crystal  symmetry  functional  magnetic moment [μ_B/atom]
Ag4HgGe2S7  Cc  r2SCAN+rVV10  0.00